Calculations on the (11-20) surface of Hf3Nb2Ga3 [P63/mcm] with r2SCAN yield a surface energy of 2.43 J/m².